compound, case, functional, remark, result
anatase TiO2 with 1 Y for Ti and 1 P for Ti in 16 formula units, "lowest arrangement found, stress-free, space group Pm, the ideal anatase cell's axes a ≤ b", PBEsol, not checked against measurements; includes local shifts around the defects, mean polar off-centring of titanium along the a axis 0.000 angstrom; average Ti polar off-centering along b 0.005 angstrom; average Ti polar off-centering along c 0.000 angstrom
"CaTiO3 (perovskite, 8 f.u. cell, 2 Na in place of Ca, 2 Nb in place of Ti)", "one quasi-random cell, stress-free, space group P1, pseudocubic axes a ≤ b ≤ c", PBEsol, not checked against measurements; the perovskite cell's tilts and polarity may come from its cation order; includes local shifts around the defects, mean polar off-centring of titanium along the a axis 0.012 angstrom; average Ti polar off-centering along b 0.046 angstrom; average Ti polar off-centering along c 0.110 angstrom
anatase TiO2 co-doped with 1 Mg and 2 Sb on Ti sites per 16 formula units, "lowest arrangement found, stress-free, space group C2, the ideal anatase cell's axes a ≤ b", r²SCAN+rVV10, not checked against measurements; includes local shifts around the defects, mean polar off-centring of titanium along the a axis 0.010 angstrom; average Ti polar off-centering along b 0.010 angstrom; average Ti polar off-centering along c 0.000 angstrom; ionic dipole moment per unit volume from formal charges 1.5 μC cm⁻²
perovskite-type BaTiO3 incorporating 1 In on the Ti sublattice and 1 H in the interstices per 8 formula units, "lowest arrangement found, stress-free, space group P1, pseudocubic axes a ≤ b ≤ c", PBEsol, not checked against measurements; includes local shifts around the defects, mean polar off-centring of titanium along the a axis 0.009 angstrom; average Ti polar off-centering along b 0.037 angstrom; average Ti polar off-centering along c 0.152 angstrom
anatase TiO2 with 4 Ti replaced by V and 1 Ti vacancy per 16 f.u., "lowest arrangement found, stress-free, space group C2, the ideal anatase cell's axes a ≤ b", LDA, not checked against measurements; includes local shifts around the defects, mean polar off-centring of titanium along the a axis 0.007 angstrom; average Ti polar off-centering along b 0.007 angstrom; average Ti polar off-centering along c 0.000 angstrom
perovskite BaTiO3 with 1 Bi and 1 Li both substituting for Ba per 8 formula units, "lowest arrangement found, stress-free, space group P4mm, pseudocubic axes a ≤ b ≤ c", r²SCAN+rVV10, not checked against measurements; includes local shifts around the defects, mean polar off-centring of titanium along the a axis 0.000 angstrom; average Ti polar off-centering along b 0.000 angstrom; average Ti polar off-centering along c 0.244 angstrom
Er-doped rutile TiO2 with 1 Er replacing Ti and 1 interstitial H per 16 formula units, "lowest arrangement found, stress-free, space group P1, the ideal rutile cell's axes a ≤ b", PBEsol, not checked against measurements; the rutile cell can't hold a distortion that may lower it; undoped rutile TiO2 comes out much too soft; includes local shifts around the defects, mean polar off-centring of titanium along the a axis 0.022 angstrom; average Ti polar off-centering along b 0.017 angstrom; average Ti polar off-centering along c 0.040 angstrom
perovskite BaTiO3 with 2 K for Ba and 2 Ta for Ti per 8 formula units, "one quasi-random cell, stress-free, space group Cm, pseudocubic axes a ≤ b ≤ c", r²SCAN+rVV10, not checked against measurements; includes local shifts around the defects, mean polar off-centring of titanium along the a axis 0.089 angstrom; average Ti polar off-centering along b 0.089 angstrom; average Ti polar off-centering along c 0.137 angstrom